When the neutral Li_{i} defect in Y2LiNaF8 (space group Cmcm, #63) (simulation box of 24 atoms) is calculated with HSE06 (remark: doubtful: two programs disagree under PBEsol), the calculated largest gap near EF is 7.197 eV, the calculated E_LUMO − E_HOMO is 1.328 eV and the cell spin magnetic moment is 1 Bohr magnetons. When the Ag_{Al} defect in AlNb2C MAX phase (12.5% Ag-doped) is calculated with PBEsol, the mean density of states in a window of roughly ±0.4 eV centred on EF is 0.410 states/eV per atom. When Ca2Sn2AsP (space group P4mm) is calculated with PBEsol, the lowest ω_opt(Γ) (< 0 if imaginary) is 36.48 cm-1. When VTa2Na9Te12 (space group P3m1, #156) is calculated with HSE06, the calculated band gap is 1.18 eV.